Within r2SCAN+U, CoZnCa3O6 [C2/c] is found to have an energy of formation of -2.35 eV/atom. Within r2SCANh, InZnPTe [Pmn2_1] is found to have an energy of formation of -0.51 eV/atom. GaFe2Nd6 [Immm] was studied in DFT-r2SCAN, where its energy of formation equals -0.05 eV/atom. Within r2SCAN+U, NiCu3O5 [P-1] is found to have an energy of formation of -0.78 eV/atom.